First-principles data

| Formula | System | Theory | Result |
|---|---|---|---|
| hydroxylated monoclinic HfO₂(1̄11) surface carrying 2.3 terminal and 2.3 bridging OH per nm², modified by Cl substitution of OH at 0.8 per nm² | recoil ejection of Hf from the surface, kick along the outward normal to the Hf atom, which has 6 Hf-O and 1 Hf-Cl bonds to the surface and lies 1.91 Å below the highest atom, 1.31 nm² cell at 0 K, one trajectory after a recoil of 23.75 eV, the departing fragment being the kicked atoms with any ligands that hung on them, less any that have broken away | r2SCAN molecular dynamics | normal kinetic energy of the departing fragment at 10.3 fs 21.85 eV; normal kinetic energy of the departing fragment at 20.8 fs 18.37 eV; normal kinetic energy of the departing fragment at 32.8 fs 14.42 eV; normal kinetic energy of the departing fragment at 46.3 fs 10.42 eV; normal kinetic energy of the departing fragment at 64.3 fs 5.93 eV; normal kinetic energy of the departing fragment at 86.8 fs 2.70 eV |
| O-modified W(110) (4.7 O nm⁻² added to the bare surface) | recoil ejection of WO from the surface, collective kick of the WO unit (shared ligands in) along the surface normal, outward, 10 W–W, 1 W–O and 2 O–W bonds to the surface, W at −1.15 Å relative to the highest atom, 0.85 nm² cell, 0 K, one 16.07 eV trajectory, departing species = kicked atoms with ligands that went along, minus any shed | r2SCAN molecular dynamics | normal kinetic energy of the departing fragment at 14.51 fs 13.73 eV; normal kinetic energy of the departing fragment at 29.15 fs 11.30 eV; normal kinetic energy of the departing fragment at 44.85 fs 9.62 eV; normal kinetic energy of the departing fragment at 62.08 fs 7.29 eV; normal kinetic energy of the departing fragment at 80.08 fs 5.81 eV; normal kinetic energy of the departing fragment at 104.08 fs 3.94 eV |
| 1L MoS₂ with 2.9 O_S substitutions per nm² | recoil ejection of MoO from the surface, collective outward surface-normal recoil of 19.29 eV on MoO with its co-shared ligands, 4 Mo-S, 1 Mo-O and 2 O-Mo substrate bonds, Mo 1.66 Å below the highest atom, 1.40 nm² cell, 0 K, one trajectory, ejecta = kicked atoms and ligands that came along, less those that separated | r2SCAN molecular dynamics | normal kinetic energy of the departing fragment at 9.31 fs 15.71 eV; normal kinetic energy of the departing fragment at 20.25 fs 10.00 eV; normal kinetic energy of the departing fragment at 32.72 fs 8.25 eV; normal kinetic energy of the departing fragment at 46.12 fs 7.87 eV; normal kinetic energy of the departing fragment at 60.26 fs 6.91 eV; normal kinetic energy of the departing fragment at 75.11 fs 5.45 eV |
| hydroxylated α-Al2O3(0001), with 15.3 bridging OH per nm², then modified (OH replaced by Cl: 15.3 per nm²) | recoil ejection of Al2Cl5 from the surface, kick along the outward normal to the group Al2Cl5 as a whole, which has 2 Al-Cl bonds to the surface and whose Al lies 1.71 Å below the highest atom, 1.37 nm² cell at 0 K, one trajectory after a recoil of 3.395 eV, the departing fragment being the kicked atoms with any ligands that hung on them, less any that have broken away | r2SCAN molecular dynamics | normal kinetic energy of the departing fragment at 32.04 fs 3.00 eV; normal kinetic energy of the departing fragment at 65.04 fs 2.60 eV; normal kinetic energy of the departing fragment at 98.04 fs 2.28 eV; normal kinetic energy of the departing fragment at 137.04 fs 2.03 eV; normal kinetic energy of the departing fragment at 176.04 fs 1.76 eV; normal kinetic energy of the departing fragment at 218.04 fs 1.48 eV |
| Si₃N₄(101̄0) (β), bare then modified, 2 N ⟶ 3 O at 6.0 nm⁻² | recoil ejection of SiO3 from the surface, kick along the outward normal to the group SiO3 as a whole with ligands that it shared with its neighbours, which has 1 Si-O and 3 O-Si bonds to the surface and whose Si lies 2.42 Å below the highest atom, 1.32 nm² cell at 0 K, one trajectory after a recoil of 29.67 eV, the departing fragment being the kicked atoms with any ligands that hung on them, less any that have broken away | r2SCAN molecular dynamics | normal kinetic energy of the departing fragment at 6.35 fs 25.30 eV; normal kinetic energy of the departing fragment at 13.17 fs 19.37 eV; normal kinetic energy of the departing fragment at 20.13 fs 14.78 eV; normal kinetic energy of the departing fragment at 29.11 fs 10.78 eV; normal kinetic energy of the departing fragment at 39.53 fs 7.26 eV; normal kinetic energy of the departing fragment at 53.08 fs 3.64 eV |